- Al8As7Bi (3 1 1) surface [F-43m]: r²SCAN surface energy 0.98 J/m2
- Ga2O6Sr3 [I4/mmm]: r²SCAN electronic permittivity by r2SCAN 3.79
- Fe [Im-3m], NM calculation: r²SCAN density 9.16 g/cm³, cohesive energy 3.61 eV/atom, states at Fermi level 2.641 per eV per atom; vs experiment: Fe (Im-3m): cohesive energy = 416.3 kJ/mol (enthalpy of atomization); Fe (α, Im-3m): density = 7.87 g/cm³
- GaNd3Te2 [Immm]: HSE (remark: 4f levels left out) theoretical band gap 0.00 eV
- O4SnTi (1 1 0) surface [Cmm2]: r²SCAN surface energy 1.23 J/m2
- La2LiO6Ta [P2_1/c]: HSE energy of formation -3.23 eV/atom
- Ca3InO [Pm-3m]: r²SCAN energy of formation -1.57 eV/atom
- AlO6Sc3 [R-3]: Boltzmann equation in r2SCAN share of the lattice thermal conductivity that is tunnelling between modes at 300 K by the Boltzmann equation in r2SCAN 4.50 %, ratio of the best direction's lattice thermal conductivity to the worst's at 300 K by the Boltzmann equation in r2SCAN 1.13, lattice thermal conductivity in its worst direction at 300 K by the Boltzmann equation in r2SCAN 16.09 W/(m K), mean width of the phonons, as a share of their frequency, at 300 K by the Boltzmann equation in r2SCAN 1.11 %, mean lattice thermal conductivity at 300 K by the Boltzmann equation in r2SCAN 17.51 W/(m K), mean lattice thermal conductivity in r2SCAN at 300 K in grains of 20 nm 6.03 W/(m K)